Relaxed structures from a DFT study of these cases:
- C on O's site with added F near the interface of amorphous HfO2 on amorphous InGaZnO4
- C on O's site near the interface of amorphous HfO2 on amorphous InGaZnO4

They can include metastable forms and reference structures, such as a clean host or a free molecule. Learned potentials proposed many of the starting structures, and made any amorphous part.

A periodic cell (CFGa20Hf40In20O159Zn20, charge +5), relaxed in r2SCAN:
261
Lattice="11 0 0 0 11 0 0 0 26.3517" pbc="T T T"
O 7.797 1.074 0.066
O 5.975 8.441 0.145
In 1.694 9.372 0.24
O 5.167 0.043 0.4
Ga 0.778 4.453 0.684
O 3.375 8.232 0.71
In 9.439 2.232 0.805
O 4.384 5.224 0.802
Zn 5.245 1.94 0.902
O 10.323 5.717 0.887
O 0.144 8.045 1.168
O 7.653 9.786 1.54
O 7.194 5.684 1.626
Zn 6.97 7.725 1.685
Zn 3.209 3.937 1.812
In 4.733 9.633 1.825
In 1.843 1.097 1.943
In 9.69 9.612 1.923
O 0.723 10.347 1.917
Zn 7.267 0.665 2.004
O 0.756 2.926 2
O 1.742 5.433 2.034
O 3.652 2.122 2.118
O 6.531 2.61 2.216
Zn 5.859 4.414 2.178
Ga 8.964 5.645 2.22
In 3.559 6.671 2.308
O 9.153 3.777 2.484
Ga 0.568 6.846 2.524
O 8.757 7.557 2.511
O 9.137 1.009 2.767
O 5.271 7.832 2.847
O 3.17 10.533 2.937
O 5.865 0.033 3.234
O 4.353 4.76 3.333
O 1.913 7.848 3.277
Zn 7.965 2.667 3.6
Ga 1.56 9.683 3.619
Zn 4.254 1.109 3.726
In 10.96 3.854 3.656
O 10.392 5.936 3.686
O 10.326 9.395 4.055
O 1.167 0.747 4.182
In 9.016 7.714 4.618
In 10.094 0.468 4.719
In 5.706 7.289 4.816
Ga 6.695 10.473 4.757
O 7.476 6.115 4.863
O 3.709 6.579 4.965
O 7.161 8.759 5.023
O 9.962 2.72 5.089
O 6.91 3.096 5.147
O 1.51 4.301 5.2
In 3.867 4.423 5.288
O 3.729 2.237 5.387
O 2.139 9.46 5.439
O 8.082 0.435 5.549
O 5.241 0.044 5.782
Ga 7.099 4.699 5.933
Ga 2.862 7.845 5.948
In 2.126 0.577 6.059
Zn 5.56 2.014 6.078
C 1.379 4.419 6.454
O 5.447 5.095 6.634
O 9.688 7.65 6.604
O 0.099 10.919 6.64
Ga 9.758 3.361 6.746
O 4.648 8.211 6.766
Zn 0.25 8.912 6.802
O 0.248 4.515 7.08
O 1.543 7.344 7.079
O 2.449 4.479 7.173
Ga 4.825 9.993 7.224
O 8.498 4.712 7.316
Ga 7.809 0.625 7.372
F 1.271 1.993 7.603
O 3.199 10.724 7.741
O 6.588 2.044 7.763
Ga 8.976 6.526 7.813
Zn 5.394 6.679 7.776
O 9.273 2.087 7.936
O 6.278 10.431 8.251
O 8.881 10.465 8.289
Zn 1.215 6.218 8.503
O 7.341 7.083 8.549
In 10.684 0.504 8.691
Zn 2.198 3.214 8.794
O 0.627 9.323 8.801
Zn 5.458 1.238 9.192
In 7.809 3.177 9.172
In 7.68 9.094 9.175
Ga 2.377 9.965 9.229
O 4.038 2.791 9.281
O 10.286 6.564 9.271
O 4.619 6.19 9.443
O 3.606 8.756 9.89
Ga 4.571 4.395 9.965
O 1.581 0.336 10.139
O 2.145 5.618 10.052
Ga 10.897 8.34 10.169
O 6.411 4.428 10.284
O 4.422 0.292 10.469
O 6.885 1.762 10.509
O 1.468 2.94 10.548
O 9.907 0.99 10.606
O 9.189 3.832 10.553
Ga 3.133 7.11 10.645
O 9.248 8.903 10.677
Ga 9.693 5.573 10.812
In 6.421 6.615 10.759
O 6.4 8.772 10.782
In 3.03 1.642 11.147
Ga 4.802 9.637 11.105
O 1.392 8.002 11.205
In 8.159 0.466 11.507
Ga 1.735 4.439 11.575
O 8.3 6.399 11.619
Zn 0.394 0.296 11.678
O 3.709 4.144 11.683
O 0.041 5.123 11.944
O 4.543 6.846 11.93
Zn 6.705 3.184 11.976
In 9.854 3.064 12.45
O 10.919 9.724 12.726
In 8.881 8.455 12.772
Ga 4.422 5.315 12.946
O 4.5 9.583 12.869
O 7.982 2.063 12.983
O 2.744 0.971 13.088
Ga 1.058 8.224 13.094
O 10.979 1.521 13.189
O 6.13 4.544 13.181
O 7.903 10.375 13.192
O 1.552 3.858 13.419
O 2.099 6.609 13.476
O 10.492 7.274 13.488
Zn 7.84 5.709 13.689
O 7.318 7.55 13.721
Zn 5.757 8.485 13.715
O 9.476 4.495 13.96
Hf 0.341 5.527 14.172
Zn 3.338 10.339 14.176
Zn 10.469 10.79 14.21
Hf 1.684 2.103 14.414
O 4.242 5.488 14.749
O 1.921 8.861 14.691
Hf 7.563 0.921 14.808
O 5.825 2.245 15.134
Hf 3.035 7.118 15.32
Hf 5.664 4.213 15.443
O 4.751 8.211 15.364
O 0.857 0.342 15.541
O 7.361 5.163 15.592
O 9.152 10.941 15.555
O 8.648 2.374 15.792
O 3.118 2.68 15.755
O 0.353 2.897 15.763
O 6.184 10.799 15.802
O 1.72 5.553 15.882
O 10.266 5.974 15.887
O 3.441 10.746 16.041
Hf 9.152 4.316 16.207
Hf 4.607 1.261 16.538
Hf 10.276 1.315 16.723
Hf 1.282 9.701 16.764
Hf 5.842 9.048 16.878
O 7.506 8.03 16.951
O 2.371 7.837 17.128
O 10.793 8.236 17.131
Hf 1.841 3.424 17.358
O 5.42 4.345 17.374
Hf 0.584 6.379 17.461
O 10.859 4.259 17.647
O 10.509 10.595 17.853
O 8.28 4.675 17.972
O 5.054 7.415 17.954
O 5.869 1.494 18.065
Hf 9.038 8.769 18.148
O 3.463 2.33 18.241
Hf 6.731 6.136 18.227
O 1.033 1.844 18.26
O 2.281 10.227 18.336
O 9.331 1.981 18.365
O 2.087 5.159 18.558
O 5.079 9.942 18.579
O 7.93 10.388 18.599
Hf 3.52 8.495 19.039
Hf 5.194 3.242 19.161
O 8.104 7.225 19.239
Hf 9.788 3.819 19.335
O 10.576 6.109 19.32
Hf 2.521 0.856 19.614
Hf 9.613 0.416 19.673
O 1.65 7.774 19.706
Hf 6.284 0.276 19.777
O 5.836 5.314 19.77
O 9.973 8.912 19.999
O 6.818 2.534 20.165
O 4.515 1.304 20.351
Hf 1.369 5.758 20.39
O 0.491 0.206 20.574
O 8.615 4.836 20.576
O 2.941 9.959 20.619
O 0.424 4.003 20.688
O 4.241 7.629 20.693
O 9.66 2.219 20.789
O 4.099 3.873 20.764
Hf 9.256 6.758 20.933
O 8.063 0.196 20.96
Hf 0.786 9.137 21.05
O 2.222 2.018 21.298
O 5.939 9.96 21.473
Hf 4.648 5.738 21.584
Hf 7.486 3.58 21.726
O 0.165 7.026 21.776
Hf 0.351 2.226 21.87
O 7.868 7.863 21.896
O 2.533 5.934 22.019
Hf 4.132 9.283 22.236
Hf 4.061 2.367 22.268
O 6.471 5.237 22.343
Hf 7.836 9.824 22.429
O 2.058 8.688 22.622
O 10.035 9.584 22.586
O 3.956 0.289 22.823
O 6.1 2.437 22.832
O 8.937 5.71 22.89
O 5.031 7.434 23.117
O 8.65 2.935 23.247
O 4.134 4.319 23.188
O 0.589 0.841 23.48
O 0.375 3.419 23.514
Hf 7.208 6.765 23.543
Hf 1.549 6.955 23.472
O 8.474 0.137 24.035
O 7.148 8.779 24.141
O 3.173 2.202 24.276
Hf 9.686 4.431 24.285
Hf 10.359 10.446 24.374
O 6.085 0.3 24.507
Hf 7.218 2.022 24.539
O 3.898 9.351 24.501
O 0.087 6.044 24.614
Hf 4.088 0.341 24.835
O 2.973 6.359 24.842
O 0.601 8.666 24.909
Hf 1.159 2.1 25.016
O 5.768 5.871 24.986
Hf 4.04 4.329 25.135
Hf 4.558 7.574 25.221
O 8.438 6.432 25.269
O 5.502 2.924 25.588
O 8.219 3.627 25.609
Hf 10.144 7.346 25.841
Hf 7.218 10.045 25.779
O 10.724 3.42 25.917
O 9.261 9.277 25.885
O 10.736 0.869 25.956
O 2.345 0.418 26.128
O 2.27 3.718 26.131
Zn 7.102 5.099 26.138

A periodic cell (CFGa20Hf40In20O159Zn20, charge +5), relaxed in r2SCAN:
261
Lattice="11 0 0 0 11 0 0 0 26.3517" pbc="T T T"
O 7.835 1.12 0.125
Ga 0.703 4.752 0.053
O 5.986 8.349 0.073
In 1.657 9.342 0.177
O 5.171 10.967 0.444
O 4.297 5.199 0.739
O 3.358 8.213 0.689
Zn 5.238 1.879 0.793
O 10.121 5.703 0.833
In 9.689 1.952 0.885
O 0.106 7.98 1.081
O 7.559 9.724 1.524
Zn 3.012 3.871 1.57
O 7.147 5.577 1.61
Zn 6.945 7.689 1.656
O 0.612 2.459 1.826
O 1.481 5.165 1.775
In 9.64 9.523 1.881
In 4.682 9.654 1.926
Zn 7.267 0.598 2.015
O 3.612 2.116 2.01
O 0.751 10.2 1.964
Zn 5.703 4.426 2.078
In 1.922 0.916 2.222
In 3.566 6.614 2.233
Ga 8.881 5.555 2.257
Ga 0.448 6.67 2.336
O 6.27 2.555 2.411
O 8.704 7.5 2.527
O 9.227 0.666 2.647
O 9.132 3.618 2.595
O 5.26 7.825 2.822
O 3.076 10.321 3.095
O 1.871 7.493 3.164
In 0.149 3.811 3.263
O 4.244 4.813 3.269
O 5.822 0.092 3.359
Ga 1.54 9.26 3.547
Zn 4.74 1.791 3.596
Zn 7.793 2.764 3.645
O 10.348 5.822 3.599
O 10.462 9.186 3.986
O 1.048 1.15 4.312
In 10.16 0.22 4.577
O 1.762 4.272 4.585
In 9.073 7.61 4.652
In 5.754 7.442 4.815
Ga 6.821 10.574 4.788
O 7.44 6.154 4.85
O 7.298 8.852 4.945
O 3.763 6.721 5.067
O 6.901 3.153 5.244
O 8.243 0.736 5.27
O 3.883 2.39 5.284
In 3.876 4.596 5.28
O 1.998 9.292 5.414
O 10.998 3.803 5.761
C 1.243 4.203 5.76
In 2.005 0.435 5.987
Ga 7.099 4.779 5.999
Ga 2.988 7.915 6.194
O 5.879 0.181 6.278
Zn 5.412 2.223 6.329
O 10.996 10.757 6.54
O 9.815 7.583 6.623
O 5.422 5.156 6.679
O 1.956 4.489 6.759
O 4.81 8.375 6.767
Zn 0.321 8.795 6.945
Ga 7.78 1.029 7.077
Ga 10.016 3.821 7.348
O 8.338 4.818 7.415
Ga 4.908 10.109 7.428
F 1.14 1.885 7.644
O 1.84 7.56 7.556
O 3.148 10.714 7.6
O 9.26 2.227 7.726
O 6.537 2.208 7.845
Zn 5.542 6.775 7.786
Ga 9.228 6.582 8.044
O 8.467 10.636 8.06
O 10.652 5.181 8.314
In 10.38 0.47 8.45
Zn 1.385 5.949 8.481
O 7.411 7.191 8.582
O 0.536 9.659 8.966
O 5.762 10.398 8.99
In 7.721 3.455 9.133
Zn 2.174 2.264 9.199
Ga 2.367 9.992 9.202
O 4.02 2.81 9.285
In 7.546 9.217 9.252
O 4.59 6.333 9.377
Zn 5.552 1.371 9.456
O 10.1 7.186 9.67
Ga 4.283 4.521 9.922
O 3.659 8.895 9.891
O 2.372 5.476 10.144
O 2.222 0.487 10.226
O 6.19 4.47 10.304
O 10.137 1.119 10.387
O 7.201 1.895 10.407
Ga 10.852 8.776 10.493
O 9.067 4.085 10.589
Ga 3.163 7.218 10.633
In 6.392 6.595 10.707
O 9.075 9.43 10.751
O 1.506 2.78 10.945
Ga 9.701 5.814 10.864
O 6.402 8.702 10.973
O 1.461 7.981 11.14
Ga 4.888 9.825 11.057
O 5.015 0.663 11.222
In 8.415 0.535 11.396
Zn 0.696 0.717 11.5
In 3.402 1.806 11.624
Ga 1.718 4.442 11.688
O 8.223 6.51 11.727
O 3.723 4.014 11.817
Zn 6.76 3.215 11.904
O 4.54 6.757 11.941
O 0.024 5.194 11.954
O 0.206 9.88 12.338
In 9.818 3.216 12.425
In 8.554 8.487 12.718
O 4.201 9.415 12.725
O 8.013 2.102 12.924
Ga 4.496 5.245 12.964
Ga 1.113 8.294 13.006
O 7.797 10.465 13.043
O 10.863 1.572 13.122
O 6.2 4.518 13.229
O 2.657 0.97 13.324
O 10.418 7.493 13.384
O 1.389 3.928 13.547
O 2.039 6.631 13.452
Zn 5.489 8.289 13.496
Zn 7.786 5.785 13.81
O 7.153 7.596 13.903
Zn 10.451 10.737 13.919
O 9.425 4.564 13.995
Hf 0.234 5.688 14.163
Zn 3.318 10.277 14.175
Hf 1.483 2.132 14.473
Hf 7.424 0.878 14.631
O 1.846 8.836 14.697
O 4.228 5.424 14.762
O 5.659 2.197 15.035
Hf 2.991 7.077 15.282
O 4.679 8.19 15.297
O 9.058 10.844 15.275
Hf 5.688 4.161 15.423
O 0.705 0.283 15.454
O 8.442 2.303 15.722
O 7.357 5.154 15.719
O 6.096 10.759 15.728
O 2.922 2.6 15.826
O 1.636 5.603 15.836
O 0.112 2.778 15.872
O 10.19 5.972 15.923
O 3.336 10.685 16.054
Hf 9.199 4.206 16.226
Hf 10.026 1.13 16.53
Hf 4.535 1.198 16.501
Hf 1.289 9.694 16.708
Hf 5.849 8.964 16.765
O 7.521 7.961 16.926
O 2.384 7.814 17.114
O 10.805 8.207 17.125
O 5.383 4.245 17.344
Hf 1.791 3.321 17.471
Hf 0.6 6.365 17.464
O 10.901 4.285 17.646
O 10.493 10.563 17.777
O 5.076 7.334 17.874
O 5.861 1.416 17.998
O 8.326 4.572 17.999
Hf 6.771 6.052 18.124
Hf 9.043 8.685 18.127
O 9.357 1.964 18.25
O 3.478 2.215 18.228
O 2.244 10.19 18.335
O 5.098 9.861 18.492
O 7.974 10.347 18.519
O 1.041 1.913 18.605
O 2.132 5.095 18.553
Hf 3.543 8.432 18.967
Hf 5.21 3.159 19.107
O 8.126 7.123 19.197
Hf 9.848 3.764 19.317
O 10.61 6.043 19.345
Hf 9.667 0.406 19.58
Hf 2.553 0.788 19.624
Hf 6.315 0.2 19.688
O 5.889 5.22 19.708
O 1.669 7.697 19.675
O 9.999 8.787 19.971
O 6.846 2.446 20.096
O 4.56 1.231 20.334
Hf 1.41 5.687 20.38
O 0.492 0.102 20.581
O 8.699 4.761 20.629
O 4.279 7.548 20.621
O 2.973 9.863 20.589
O 9.711 2.154 20.7
O 4.122 3.797 20.715
O 0.464 3.957 20.733
O 8.107 0.134 20.871
Hf 9.28 6.711 20.907
Hf 0.813 9.061 21.003
O 2.264 1.914 21.337
O 5.967 9.898 21.394
Hf 4.7 5.667 21.504
Hf 7.482 3.494 21.644
Hf 0.381 2.143 21.833
O 0.188 6.952 21.799
O 7.86 7.811 21.847
O 2.58 5.899 22.003
Hf 4.102 2.279 22.228
Hf 4.178 9.198 22.173
O 6.522 5.182 22.295
Hf 7.864 9.78 22.353
O 10.008 9.508 22.541
O 2.086 8.619 22.597
O 4.013 0.201 22.786
O 6.145 2.374 22.82
O 9.005 5.744 22.964
O 8.73 2.804 23.099
O 4.171 4.244 23.112
O 5.059 7.366 23.067
Hf 1.562 6.908 23.43
O 0.603 0.76 23.455
O 0.444 3.321 23.488
Hf 7.181 6.755 23.502
O 8.466 0.121 24.005
Hf 9.698 4.27 24.142
O 7.127 8.801 24.071
O 3.225 2.109 24.254
Hf 10.345 10.387 24.312
O 3.916 9.266 24.44
Hf 7.277 1.987 24.502
O 6.08 0.314 24.585
Hf 4.082 0.244 24.792
O 0.196 5.853 24.824
O 2.962 6.302 24.806
O 0.542 8.571 24.832
O 5.726 5.808 24.941
Hf 1.206 1.982 25.022
Hf 4.077 4.286 25.038
Hf 4.545 7.521 25.206
O 8.296 6.588 25.284
O 8.152 3.698 25.352
O 5.543 2.941 25.597
Hf 10.043 7.336 25.787
Hf 7.182 9.991 25.764
O 10.803 0.693 25.903
O 10.661 3.304 25.86
O 2.231 3.729 25.941
O 9.238 9.281 25.896
O 2.379 0.311 26.066
Zn 7.125 5.117 26.08

A periodic cell (CFGa20Hf40In20O159Zn20, charge +5), relaxed in r2SCAN:
261
Lattice="11 0 0 0 11 0 0 0 26.3517" pbc="T T T"
O 7.753 1.062 0.084
O 5.98 8.394 0.141
In 1.69 9.334 0.23
O 5.201 0.02 0.373
Ga 0.79 4.489 0.62
In 9.427 2.188 0.748
O 3.385 8.214 0.665
O 4.372 5.122 0.82
O 10.275 5.68 0.813
Zn 5.305 1.919 0.924
O 0.104 8.007 1.174
O 7.64 9.737 1.532
O 7.202 5.592 1.64
Zn 6.971 7.643 1.667
In 4.784 9.594 1.782
In 1.891 1.041 1.903
Zn 3.118 3.868 1.859
O 1.725 5.513 1.925
In 9.686 9.569 1.907
O 0.747 10.297 1.901
Zn 7.285 0.612 2.025
O 1.023 2.99 2.022
O 3.71 2.069 2.114
Zn 5.785 4.406 2.197
Ga 8.994 5.587 2.202
In 3.545 6.644 2.208
O 6.491 2.607 2.38
O 9.263 3.704 2.411
O 8.721 7.485 2.539
Ga 0.557 6.854 2.557
O 9.162 0.971 2.698
O 5.248 7.78 2.816
O 3.235 10.483 2.882
O 5.858 0.017 3.223
O 1.936 7.831 3.264
O 4.255 4.76 3.355
Zn 8.033 2.661 3.539
In 0.039 3.8 3.636
Ga 1.674 9.663 3.602
Zn 4.255 1.08 3.736
O 10.398 5.861 3.652
O 10.206 9.351 4.029
O 1.233 0.581 4.126
In 10.102 0.4 4.641
In 8.897 7.747 4.642
In 5.6 7.406 4.822
Ga 6.639 10.556 4.789
O 7.32 6.23 4.973
O 10.443 2.474 5.088
O 3.668 6.582 5.095
O 7.079 8.842 5.068
O 7.913 3.375 5.321
O 1.498 4.396 5.255
In 3.729 4.47 5.309
O 3.607 2.277 5.413
O 2.182 9.427 5.444
O 8.039 0.541 5.474
O 5.131 0.071 5.792
Ga 7.079 4.795 6.041
In 2.025 0.518 6.069
Ga 2.823 7.843 6.076
Ga 9.467 3.28 6.399
Zn 5.078 1.972 6.51
C 1.154 4.451 6.487
O 9.641 7.634 6.611
O 0.03 10.84 6.58
O 5.37 4.912 6.677
O 4.633 8.213 6.823
O 10.954 4.5 6.904
Zn 0.163 8.88 6.862
Ga 7.763 0.745 7.296
O 1.526 7.436 7.263
Ga 4.761 9.998 7.253
O 2.125 4.525 7.358
O 8.38 4.799 7.497
F 1.203 1.868 7.695
O 6.508 2.13 7.673
Zn 5.378 6.623 7.745
O 9.168 2.112 7.8
O 3.142 10.742 7.768
Ga 8.95 6.558 7.882
O 8.76 10.485 8.179
O 6.159 10.525 8.297
In 10.553 0.524 8.57
Zn 1.238 6.166 8.592
O 7.285 7.153 8.563
Zn 2.12 3.11 8.859
O 0.54 9.476 8.853
In 7.852 3.316 9.087
O 4.028 2.804 9.186
In 7.58 9.171 9.167
Zn 5.513 1.278 9.269
O 10.29 6.621 9.315
Ga 2.325 9.97 9.264
O 4.574 6.204 9.409
Ga 4.53 4.404 9.921
O 3.621 8.816 9.908
O 2.177 5.631 10.162
Ga 10.844 8.413 10.193
O 1.817 0.317 10.333
O 6.377 4.461 10.253
O 7.049 1.836 10.381
O 9.983 0.99 10.513
O 1.489 2.92 10.646
O 9.154 3.882 10.596
In 6.409 6.639 10.705
Ga 3.138 7.162 10.682
O 9.179 8.986 10.653
O 4.694 0.463 10.774
Ga 9.685 5.618 10.849
O 6.363 8.792 10.809
O 1.371 8.048 11.175
Ga 4.789 9.701 11.152
In 3.128 1.693 11.283
In 8.228 0.509 11.447
Zn 0.442 0.34 11.641
Ga 1.744 4.451 11.627
O 8.278 6.46 11.616
O 3.753 4.061 11.682
Zn 6.797 3.243 11.892
O 4.563 6.799 11.921
O 0.028 5.129 11.968
In 9.871 3.109 12.467
In 8.823 8.492 12.749
O 10.904 9.754 12.677
O 8 2.082 12.938
Ga 4.483 5.256 12.919
O 4.342 9.441 12.87
Ga 1.035 8.26 13.077
O 7.873 10.422 13.122
O 2.797 1.01 13.214
O 10.979 1.535 13.164
O 6.19 4.535 13.182
O 2.068 6.642 13.45
O 1.54 3.89 13.459
O 10.456 7.314 13.466
Zn 7.834 5.749 13.725
Zn 5.676 8.396 13.672
O 7.303 7.585 13.765
O 9.461 4.521 13.979
Hf 0.313 5.578 14.174
Zn 3.326 10.336 14.208
Zn 10.465 10.801 14.174
Hf 1.647 2.123 14.441
O 4.237 5.468 14.714
O 1.88 8.863 14.704
Hf 7.526 0.924 14.754
O 5.791 2.245 15.115
Hf 3.017 7.11 15.291
Hf 5.672 4.214 15.437
O 4.737 8.187 15.369
O 0.828 0.341 15.542
O 9.117 10.933 15.498
O 7.361 5.178 15.627
O 8.598 2.367 15.767
O 3.07 2.67 15.793
O 0.287 2.881 15.795
O 6.165 10.798 15.776
O 1.702 5.577 15.862
O 10.25 5.985 15.901
O 3.429 10.722 16.078
Hf 9.165 4.299 16.214
Hf 4.592 1.256 16.535
Hf 10.211 1.28 16.688
Hf 1.279 9.696 16.759
O 7.504 8.032 16.948
Hf 5.836 9.043 16.859
O 2.376 7.832 17.119
O 10.793 8.234 17.14
Hf 1.821 3.396 17.395
O 5.407 4.324 17.364
Hf 0.593 6.383 17.466
O 10.867 4.276 17.653
O 10.483 10.588 17.841
O 5.061 7.405 17.948
O 8.286 4.656 17.976
O 5.864 1.478 18.054
Hf 9.034 8.758 18.148
Hf 6.735 6.123 18.205
O 1.023 1.843 18.327
O 9.325 1.985 18.344
O 3.462 2.308 18.253
O 2.257 10.211 18.349
O 2.096 5.147 18.558
O 5.077 9.929 18.571
O 7.931 10.385 18.598
Hf 3.522 8.479 19.023
Hf 5.197 3.227 19.151
O 8.104 7.207 19.231
Hf 9.794 3.815 19.33
O 10.58 6.096 19.327
Hf 2.519 0.841 19.617
Hf 9.611 0.418 19.662
O 1.65 7.754 19.696
Hf 6.284 0.26 19.771
O 5.841 5.295 19.754
O 9.973 8.884 20
O 6.82 2.513 20.157
O 4.52 1.287 20.351
Hf 1.374 5.741 20.39
O 0.476 0.188 20.584
O 8.62 4.825 20.576
O 2.938 9.938 20.618
O 0.429 3.989 20.694
O 4.239 7.61 20.68
O 9.653 2.214 20.777
O 4.098 3.856 20.751
Hf 9.261 6.749 20.924
O 8.069 0.18 20.961
Hf 0.79 9.117 21.041
O 2.222 1.998 21.304
O 5.942 9.939 21.461
Hf 4.655 5.718 21.568
Hf 7.498 3.557 21.712
O 0.17 7.011 21.777
Hf 0.347 2.204 21.862
O 7.871 7.847 21.896
O 2.541 5.917 22.016
Hf 4.133 9.267 22.22
Hf 4.065 2.35 22.255
O 6.478 5.213 22.331
Hf 7.833 9.809 22.429
O 2.059 8.669 22.619
O 10.024 9.559 22.59
O 3.961 0.272 22.809
O 6.106 2.421 22.826
O 8.946 5.687 22.893
O 5.04 7.404 23.096
O 8.659 2.909 23.235
O 4.143 4.298 23.177
O 0.592 0.818 23.474
O 0.376 3.393 23.511
Hf 7.211 6.738 23.53
Hf 1.555 6.934 23.466
O 8.481 0.122 24.048
O 7.134 8.756 24.138
O 3.194 2.18 24.27
Hf 9.696 4.403 24.278
Hf 10.366 10.422 24.367
O 6.097 0.27 24.473
Hf 7.217 1.994 24.517
O 3.914 9.337 24.474
O 0.097 6.013 24.611
Hf 4.104 0.324 24.819
O 2.985 6.344 24.837
O 0.6 8.639 24.904
Hf 1.176 2.079 25.007
O 5.765 5.84 24.991
Hf 4.051 4.294 25.127
Hf 4.57 7.558 25.18
O 8.418 6.422 25.261
O 5.519 2.888 25.598
O 8.231 3.593 25.597
Hf 10.13 7.317 25.825
Hf 7.216 10.019 25.773
O 10.743 3.379 25.927
O 9.259 9.261 25.882
O 10.748 0.841 25.955
O 2.358 0.39 26.111
O 2.26 3.726 26.055
Zn 7.106 5.062 26.134
